First-principles data

1. cleavage of the Si–Ge bond by aqueous OH⁻ in the SiH(GeH3)(SiH3)-GeH3 cluster model of SiGe, associative attack at 1 molar etchant, with 3 more water molecules included explicitly: ωB97M-V/C-PCM//B3LYP-D4 (remark: this method missed its lab check) Gibbs energy of the reactant complex relative to the separated reactants (25 °C) 38.0 kJ/mol, Gibbs energy of the first transition state relative to the separated reactants (Si-O forms, 25 °C) 43.3 kJ/mol, Gibbs energy of the first intermediate relative to the separated reactants (adduct, 25 °C) 15.4 kJ/mol, Gibbs energy of the second intermediate relative to the separated reactants (with the bond broken and a new group on the center, 25 °C) 16.8 kJ/mol, Gibbs energy of the third transition state relative to the separated reactants (H transfer, 25 °C) 23.3 kJ/mol, Gibbs energy of the product complex relative to the separated reactants (25 °C) -44.3 kJ/mol
2. water-induced Si–Si bond scission in the SiF3-SiH2SiH3 cluster model of silicon in aqueous solution, 3 additional explicit water molecules, pure water, associative mechanism: ωB97M-V/C-PCM//B3LYP-D4 (remark: this method missed its lab check) Gibbs energy of the reactant complex relative to the separated reactants (25 °C) 22.8 kJ/mol, Gibbs energy of the first transition state relative to the separated reactants (Si-O forms and H transfer, 25 °C) 52.6 kJ/mol, Gibbs energy of the intermediate relative to the separated reactants (adduct, 25 °C) 23.4 kJ/mol, Gibbs energy of the second transition state relative to the separated reactants (Si-Si breaks and 3 H transfers, 25 °C) 101.6 kJ/mol, Gibbs energy of the product complex relative to the separated reactants (25 °C) -78.4 kJ/mol
3. the aqueous cleavage of the B-O bond of B(OH)2-OSi(OH)3 (a cluster model of borosilicate glass) by F⁻, 1 further explicit water, etchant at 1 mol/L, associative path: ωB97M-V/SMD//B3LYP-D4 (remark: this method missed its lab check; with so few waters the separated reactants lie too high, so the etchant seems too reactive) Gibbs energy of the reactant complex relative to the separated reactants (25 °C) -30.8 kJ/mol, Gibbs energy of the first transition state relative to the separated reactants (B-F forms, 25 °C) 1.5 kJ/mol, Gibbs energy of the intermediate relative to the separated reactants (adduct, 25 °C) -35.8 kJ/mol, Gibbs energy of the second transition state relative to the separated reactants (B-O breaks, 25 °C) 41.0 kJ/mol, Gibbs energy of the product complex relative to the separated reactants (25 °C) -30.7 kJ/mol
4. HF-induced Si-Si cleavage of the SiGe model cluster Si(OH)3-Si(SiH3)2GeH3 in water, associative attack at 1 molar etchant, with 3 more water molecules included explicitly: ωB97M-V/C-PCM//B3LYP-D4 (remark: this method missed its lab check) Gibbs energy of the reactant complex relative to the separated reactants (25 °C) 31.8 kJ/mol, Gibbs energy of the first transition state relative to the separated reactants (Si-F forms, 25 °C) 61.7 kJ/mol, Gibbs energy of the first intermediate relative to the separated reactants (adduct, 25 °C) 40.5 kJ/mol, Gibbs energy of the second transition state relative to the separated reactants (Si-Si breaks, 25 °C) 60.2 kJ/mol, Gibbs energy of the second intermediate relative to the separated reactants (with the bond broken and a new group on the center, 25 °C) 43.3 kJ/mol, Gibbs energy of the product complex relative to the separated reactants (25 °C) -93.5 kJ/mol
5. the aqueous cleavage of the Si-N bond of Si(OH)3-N(CH3)SiH3 (a cluster model of SiCN) by water, 3 further explicit waters, in pure water, associative path: ωB97M-V/C-PCM//B3LYP-D4 (remark: this method missed its lab check) Gibbs energy of the reactant complex relative to the separated reactants (25 °C) 13.7 kJ/mol, Gibbs energy of the intermediate relative to the separated reactants (adduct, 25 °C) 83.6 kJ/mol, Gibbs energy of the second transition state relative to the separated reactants (Si-N breaks and 3 H transfers, 25 °C) 90.4 kJ/mol, Gibbs energy of the product complex relative to the separated reactants (25 °C) -22.7 kJ/mol
6. the aqueous cleavage of the Si-O bond of SiH2(GeH3)-OH (a cluster model of SiGe) by H3PO4, 3 further explicit waters, etchant at 1 mol/L, direct path with no adduct: ωB97M-V/SMD//B3LYP-D4 (remark: this method missed its lab check) Gibbs energy of the reactant complex relative to the separated reactants (25 °C) 24.0 kJ/mol, Gibbs energy of the transition state relative to the separated reactants (Si-O forms, Si-O breaks and 3 H transfers, 25 °C) 67.4 kJ/mol, Gibbs energy of the product complex relative to the separated reactants (25 °C) 9.4 kJ/mol
7. cleavage of the Ta–O bond by aqueous OH⁻ in the TaO(OH)2-OTaO(OH)2 cluster model of Ta2O5, no additional explicit waters, 1 M etchant, hydrolysis path: PBE0-D3(BJ)/SMD//B3LYP-D4 (remark: this method missed its lab check; includes the metal's uptake of water; the metal may hold too few waters; with so few waters the separated reactants lie too high, so the etchant seems too reactive; forms with a further bridge, which can be much lower, were left out) Gibbs energy of the reactant complex relative to the separated reactants (25 °C) -120.5 kJ/mol, Gibbs energy of the product complex relative to the separated reactants (25 °C) -65.8 kJ/mol
8. Si(OH)3-GeH3 + HF2⁻ + NH4⁺ reaction (aqueous, Si-Ge cleavage, SiGe cluster model), associative reaction path, 1 M etchant as a preformed complex, 3 added explicit waters: LC-ωPBE-D3(BJ)/SMD//B3LYP-D4 (remark: this method missed its lab check) Gibbs energy of the reactant complex relative to the separated reactants (25 °C) 11.7 kJ/mol, Gibbs energy of the first transition state relative to the separated reactants (Si-F forms, 25 °C) 43.2 kJ/mol, Gibbs energy of the first intermediate relative to the separated reactants (adduct, 25 °C) 36.0 kJ/mol, Gibbs energy of the second transition state relative to the separated reactants (Si-Ge breaks, 25 °C) 61.1 kJ/mol, Gibbs energy of the second intermediate relative to the separated reactants (with the bond broken and a new group on the center, 25 °C) 39.9 kJ/mol, Gibbs energy of the third transition state relative to the separated reactants (2 H transfers, 25 °C) 44.8 kJ/mol
9. the aqueous cleavage of the Si-C bond of Si(OH)3-CH3 (a cluster model of a low-k organosilicate) by HF2⁻, 1 further explicit water, etchant at 1 mol/L, associative path: ωB97M-V/C-PCM//B3LYP-D4 (remark: this method missed its lab check; with so few waters the separated reactants lie too high, so the etchant seems too reactive) Gibbs energy of the reactant complex relative to the separated reactants (25 °C) 6.3 kJ/mol, Gibbs energy of the first transition state relative to the separated reactants (Si-F forms, 25 °C) 57.6 kJ/mol, Gibbs energy of the intermediate relative to the separated reactants (adduct, 25 °C) 38.9 kJ/mol, Gibbs energy of the second transition state relative to the separated reactants (Si-C breaks and H transfer, 25 °C) 155.1 kJ/mol, Gibbs energy of the product complex relative to the separated reactants (25 °C) -85.1 kJ/mol
10. hydrolytic Si–N scission mediated by aqueous NH3 in a Si(NH2)(OH)2-N(SiH3)2 cluster representing silicon nitride, associative attack at 1 molar etchant, with 3 more water molecules included explicitly: ωB97M-V/SMD//B3LYP-D4 (remark: this method missed its lab check) Gibbs energy of the reactant complex relative to the separated reactants (25 °C) 17.3 kJ/mol, Gibbs energy of the first transition state relative to the separated reactants (Si-O forms and H transfer, 25 °C) 57.3 kJ/mol, Gibbs energy of the first intermediate relative to the separated reactants (adduct, 25 °C) 51.0 kJ/mol, Gibbs energy of the second transition state relative to the separated reactants (H transfer, 25 °C) 68.0 kJ/mol, Gibbs energy of the second intermediate relative to the separated reactants (adduct, 25 °C) 8.8 kJ/mol, Gibbs energy of the third intermediate relative to the separated reactants (adduct, 25 °C) 64.2 kJ/mol
11. the aqueous cleavage of the Ge-O bond of Ge(SiH3)3-OH (a cluster model of SiGe) by water, 3 further explicit waters, in pure water, direct path with no adduct: ωB97M-V/SMD//B3LYP-D4 (remark: this method missed its lab check) Gibbs energy of the reactant complex relative to the separated reactants (25 °C) 14.5 kJ/mol, Gibbs energy of the transition state relative to the separated reactants (Ge-O forms, Ge-O breaks and 4 H transfers, 25 °C) 107.4 kJ/mol, Gibbs energy of the product complex relative to the separated reactants (25 °C) 12.0 kJ/mol
12. Si-Si bond oxidation in an aqueous medium with ClO⁻ as the oxidant (silicon represented by a SiH2(OH)-SiH3 cluster), 3 additional explicit water molecules, 1 M etchant, single-step oxidation: ωB97M-V/SMD//B3LYP-D4 (remark: this method missed its lab check) Gibbs energy of the reactant complex relative to the separated reactants (25 °C) 19.9 kJ/mol, Gibbs energy of the transition state relative to the separated reactants (2 Si-O bonds form, Si-Si breaks and O-Cl breaks, 25 °C) 36.9 kJ/mol, Gibbs energy of the product complex relative to the separated reactants (25 °C) -497.6 kJ/mol
13. the aqueous oxidation of the Ge-Ge bond of GeH2(OH)-GeH3 (a cluster model of germanium) by H2O2 with HCl, 3 further explicit waters, etchant at 1 mol/L, its parts already together, multistep oxidation: ωB97M-V/SMD//B3LYP-D4 (remark: this method missed its lab check) Gibbs energy of the reactant complex relative to the separated reactants (25 °C) 13.6 kJ/mol, Gibbs energy of the first intermediate relative to the separated reactants (adduct, 25 °C) 13.4 kJ/mol, Gibbs energy of the second transition state relative to the separated reactants (H transfer, 25 °C) 22.5 kJ/mol, Gibbs energy of the second intermediate relative to the separated reactants (adduct, 25 °C) 20.0 kJ/mol, Gibbs energy of the product complex relative to the separated reactants (25 °C) -371.5 kJ/mol
14. Si-Si bond oxidation in an aqueous medium with HO2⁻ as the oxidant (silicon represented by a Si(SiH3)(OH)2-SiH3 cluster), 2 additional explicit water molecules, 1 M etchant, stepwise oxidation: PBE0-D3(BJ)/SMD//B3LYP-D4 (remark: this method missed its lab check) Gibbs energy of the reactant complex relative to the separated reactants (25 °C) -8.7 kJ/mol, Gibbs energy of the first transition state relative to the separated reactants (Si-O forms, 25 °C) 20.6 kJ/mol, Gibbs energy of the intermediate relative to the separated reactants (adduct, 25 °C) 5.7 kJ/mol, Gibbs energy of the second transition state relative to the separated reactants (Si-O forms, Si-Si breaks, O-O breaks and H transfer, 25 °C) 7.7 kJ/mol, Gibbs energy of the product complex relative to the separated reactants (25 °C) -531.2 kJ/mol
15. the aqueous cleavage of the Al-P bond of Al(OH)2(H2O)-PH2 (a cluster model of AlP) by HF, 3 further explicit waters, etchant at 1 mol/L, a path on which the metal first binds the new group: ωB97M-V/SMD//B3LYP-D4 (remark: this method missed its lab check; includes the metal's uptake of water; the metal may hold too few waters) Gibbs energy of the reactant complex relative to the separated reactants (25 °C) -14.3 kJ/mol, Gibbs energy of the first transition state relative to the separated reactants (Al-F forms and 3 H transfers, 25 °C) 18.7 kJ/mol, Gibbs energy of the first intermediate relative to the separated reactants (with the bond whole and a new group other than water on the metal, 25 °C) -49.8 kJ/mol, Gibbs energy of the second transition state relative to the separated reactants (H transfer, 25 °C) -4.0 kJ/mol, Gibbs energy of the second intermediate relative to the separated reactants (with the bond whole and a new group other than water on the metal, 25 °C) -100.6 kJ/mol, Gibbs energy of the product complex relative to the separated reactants (25 °C) -123.6 kJ/mol
16. aqueous scission of the hafnium–oxygen bond in HfF3-OHf(OH)3 (a molecular model for HfO2) by HF in the presence of H3O⁺, 3 extra explicit H2O, [preassociated etchant] = 1 M, via initial coordination of the entering group to the metal: LC-ωPBE-D3(BJ)/SMD//B3LYP-D4 (remark: this method missed its lab check; a structure keeps a stray imaginary mode; includes the metal's uptake of water; the metal may hold too few waters; forms with a further bridge, which can be much lower, were left out) Gibbs energy of the reactant complex relative to the separated reactants (25 °C) -155.5 kJ/mol
17. Si–Ge oxidation reaction between HO2⁻ and the Si(OH)F2–GeH3 molecular cluster model of SiGe in aqueous solution, 3 additional explicit water molecules, 1 M etchant, stepwise oxidation: ωB97M-V/C-PCM//B3LYP-D4 (remark: this method missed its lab check) Gibbs energy of the reactant complex relative to the separated reactants (25 °C) -38.2 kJ/mol, Gibbs energy of the intermediate relative to the separated reactants (adduct, 25 °C) -52.0 kJ/mol, Gibbs energy of the second transition state relative to the separated reactants (Ge-O forms, Si-Ge breaks, O-O breaks and H transfer, 25 °C) -22.2 kJ/mol, Gibbs energy of the product complex relative to the separated reactants (25 °C) -514.0 kJ/mol
18. aqueous-phase oxidation of SiH2-Si at its Si-Si bond (edge site, H-passivated Si10 cluster, (100) model) by peracetic acid with HF, +3 explicit H2O, [preassociated etchant] = 1 M, stepwise oxidation: r2SCAN-D4/SMD//B3LYP-D4 (remark: this method missed its lab check) Gibbs energy of the reactant complex relative to the separated reactants (25 °C) 27.4 kJ/mol, Gibbs energy of the first transition state relative to the separated reactants (Si-O forms, 25 °C) 110.1 kJ/mol, Gibbs energy of the intermediate relative to the separated reactants (adduct, 25 °C) 93.4 kJ/mol, Gibbs energy of the second transition state relative to the separated reactants (Si-O forms, Si-Si breaks and O-O breaks, 25 °C) 90.3 kJ/mol, Gibbs energy of the product complex relative to the separated reactants (25 °C) -427.4 kJ/mol
19. HF2⁻-mediated Si–Si scission of SiH3-SiH3 (a cluster representing silicon) in aqueous medium, associative attack at 1 molar etchant, with 2 more water molecules included explicitly: ωB97M-V/C-PCM//B3LYP-D4 (remark: this method missed its lab check) Gibbs energy of the reactant complex relative to the separated reactants (25 °C) 32.4 kJ/mol, Gibbs energy of the first transition state relative to the separated reactants (Si-F forms, 25 °C) 65.5 kJ/mol, Gibbs energy of the first intermediate relative to the separated reactants (adduct, 25 °C) 60.0 kJ/mol, Gibbs energy of the second intermediate relative to the separated reactants (with the bond broken and a new group on the center, 25 °C) 88.3 kJ/mol, Gibbs energy of the third transition state relative to the separated reactants (Si-F forms and 3 H transfers, 25 °C) 94.3 kJ/mol, Gibbs energy of the product complex relative to the separated reactants (25 °C) -78.3 kJ/mol
20. HF-induced splitting of the Si–N bond in a water-solvated silicon nitride cluster (Si(OH)3-NHSiH3), associative attack at 1 molar etchant, with 2 more water molecules included explicitly: PBE0-D3(BJ)/SMD//B3LYP-D4 (remark: this method missed its lab check) Gibbs energy of the reactant complex relative to the separated reactants (25 °C) 16.0 kJ/mol, Gibbs energy of the first transition state relative to the separated reactants (Si-F forms, 25 °C) 56.6 kJ/mol, Gibbs energy of the intermediate relative to the separated reactants (adduct, 25 °C) -8.8 kJ/mol, Gibbs energy of the second transition state relative to the separated reactants (Si-N breaks, 25 °C) 6.3 kJ/mol, Gibbs energy of the product complex relative to the separated reactants (25 °C) -36.0 kJ/mol
21. aqueous cleavage of the Si-O bond of SiF3-OAl(OH)3⁻ (a cluster model of a silicate of Al) by water (helped by H3PO4), associative attack at 1 molar etchant, with 3 more water molecules included explicitly: PBE0-D3(BJ)/SMD//B3LYP-D4 (remark: this method missed its lab check; includes the metal's uptake of water; the metal may hold too few waters; forms with a further bridge, which can be much lower, were left out) Gibbs energy of the reactant complex relative to the separated reactants (25 °C) -11.2 kJ/mol, Gibbs energy of the first transition state relative to the separated reactants (Si-O forms and H transfer, 25 °C) 30.9 kJ/mol, Gibbs energy of the first intermediate relative to the separated reactants (adduct, 25 °C) 6.7 kJ/mol, Gibbs energy of the second transition state relative to the separated reactants (2 H transfers, 25 °C) 9.0 kJ/mol, Gibbs energy of the second intermediate relative to the separated reactants (adduct, 25 °C) -7.9 kJ/mol, Gibbs energy of the third transition state relative to the separated reactants (Si-O forms, 25 °C) 26.3 kJ/mol
22. aqueous oxidation of the Si-Si bond of Si(OH)3-Si(OH)3 (a cluster model of silicon) by peracetic acid, 3 additional explicit water molecules, 1 M etchant, stepwise oxidation: PBE0-D3(BJ)/SMD//B3LYP-D4 (remark: this method missed its lab check) Gibbs energy of the reactant complex relative to the separated reactants (25 °C) 5.2 kJ/mol, Gibbs energy of the first transition state relative to the separated reactants (Si-O forms, 25 °C) 81.9 kJ/mol, Gibbs energy of the intermediate relative to the separated reactants (adduct, 25 °C) 62.4 kJ/mol, Gibbs energy of the second transition state relative to the separated reactants (Si-O forms, Si-Si breaks, O-O breaks and H transfer, 25 °C) 67.8 kJ/mol, Gibbs energy of the product complex relative to the separated reactants (25 °C) -573.4 kJ/mol
23. the aqueous cleavage of the Si-H bond of Si(OSiH3)(SiH3)2-H (a cluster model of silicon's native oxide) by F⁻ with NH4⁺, 3 further explicit waters, etchant at 1 mol/L, its parts already together, associative path: ωB97M-V/C-PCM//B3LYP-D4 (remark: this method missed its lab check) Gibbs energy of the reactant complex relative to the separated reactants (25 °C) 21.5 kJ/mol, Gibbs energy of the intermediate relative to the separated reactants (adduct, 25 °C) 27.7 kJ/mol, Gibbs energy of the second transition state relative to the separated reactants (Si-H breaks and H transfer, 25 °C) 76.8 kJ/mol, Gibbs energy of the product complex relative to the separated reactants (25 °C) -49.8 kJ/mol
24. Si–N bond cleavage by aqueous H2F3⁻ in the silicon nitride cluster model Si(NHSiH3)(NH2)2-NHSiH3, associative attack at 1 molar etchant, with 3 more water molecules included explicitly: PBE0-D3(BJ)/SMD//B3LYP-D4 (remark: this method missed its lab check) Gibbs energy of the reactant complex relative to the separated reactants (25 °C) -1.2 kJ/mol, Gibbs energy of the first transition state relative to the separated reactants (Si-F forms, 25 °C) 29.5 kJ/mol, Gibbs energy of the first intermediate relative to the separated reactants (adduct, 25 °C) -33.9 kJ/mol, Gibbs energy of the second transition state relative to the separated reactants (2 H transfers, 25 °C) -23.0 kJ/mol, Gibbs energy of the second intermediate relative to the separated reactants (adduct, 25 °C) -48.8 kJ/mol, Gibbs energy of the third transition state relative to the separated reactants (Si-F forms, 25 °C) -2.3 kJ/mol